When monoclinic Na3Ag2F4Br (space group Cm) is calculated with r2SCAN (remark: doubtful: the cell and its end members may not have kept one structure), the mixing enthalpy with respect to I4/m Ag5F4Br and I4/m Na5F4Br is 11.65 meV per atom.